* La4Pd3Bi8 in P-4m2: r2SCAN+rVV10 Drude plasma energy ħΩ_p 3.56 eV, r.m.s. Fermi speed 4.68 ×10⁵ m/s, ρ_0λ product 20.6 ×10⁻¹⁶ Ω m², minimum plasma energy ħω_p 1.44 eV, largest principal plasma frequency 4.23 eV, resistivity–mean free path product along the best axis 14.7 ×10⁻¹⁶ Ω m²
* Mn2NiCuN in P4/mmm: DFT-r2SCAN Drude plasma energy ħΩ_p 3.26 eV, r.m.s. Fermi speed 3.68 ×10⁵ m/s, ρ_0λ product 17.9 ×10⁻¹⁶ Ω m², minimum plasma energy ħω_p 1.35 eV, largest principal plasma frequency 3.88 eV, resistivity–mean free path product along the best axis 12.8 ×10⁻¹⁶ Ω m²
* V3NiIr2Ga2Al in Amm2: DFT-r2SCAN Drude plasma energy ħΩ_p 1.62 eV, r.m.s. Fermi speed 1.85 ×10⁵ m/s, ρ_0λ product 36.7 ×10⁻¹⁶ Ω m², minimum plasma energy ħω_p 1.13 eV, largest principal plasma frequency 2.15 eV, resistivity–mean free path product along the best axis 23.3 ×10⁻¹⁶ Ω m²
* TiIn in Pnma: DFT-r2SCAN Drude plasma energy ħΩ_p 2.37 eV, r.m.s. Fermi speed 2.85 ×10⁵ m/s, ρ_0λ product 26.7 ×10⁻¹⁶ Ω m², minimum plasma energy ħω_p 2.32 eV, largest principal plasma frequency 2.40 eV, resistivity–mean free path product along the best axis 25.8 ×10⁻¹⁶ Ω m²
* NbNi5Zn4 in P4/mmm: DFT-r2SCAN Drude plasma energy ħΩ_p 5.08 eV, r.m.s. Fermi speed 5.32 ×10⁵ m/s, ρ_0λ product 10.9 ×10⁻¹⁶ Ω m², minimum plasma energy ħω_p 4.91 eV, largest principal plasma frequency 5.40 eV, resistivity–mean free path product along the best axis 10.3 ×10⁻¹⁶ Ω m²
* GaSnBiTe in R3m: r2SCAN+rVV10 Drude plasma energy ħΩ_p 0.57 eV, r.m.s. Fermi speed 3.22 ×10⁵ m/s, ρ_0λ product 504 ×10⁻¹⁶ Ω m², minimum plasma energy ħω_p 0.51 eV, largest principal plasma frequency 0.68 eV, resistivity–mean free path product along the best axis 365 ×10⁻¹⁶ Ω m²
* LiY6Al5 in Cmmm: DFT-r2SCAN Drude plasma energy ħΩ_p 2.41 eV, r.m.s. Fermi speed 3.60 ×10⁵ m/s, ρ_0λ product 32.9 ×10⁻¹⁶ Ω m², minimum plasma energy ħω_p 2.34 eV, largest principal plasma frequency 2.46 eV, resistivity–mean free path product along the best axis 32.1 ×10⁻¹⁶ Ω m²
* TiCoCuIn in F-43m: DFT-r2SCAN Drude plasma energy ħΩ_p 2.02 eV, r.m.s. Fermi speed 2.37 ×10⁵ m/s, ρ_0λ product 31.2 ×10⁻¹⁶ Ω m²